DFT results

Within optB88-vdW, InGa2AlP4 (space group No. 8) is found to have a computed largest gap near EF of 1.061 eV and a computed energy gap between occupied and unoccupied states of 1.061 eV.